compound & symmetry & case & method & ionization potential [eV] \\
\hline
magnesium cadmium oxide (MgCd$_{4}$O$_{5}$) & No. 82 & (210) facet & DFT-r2SCAN & 5.86 \\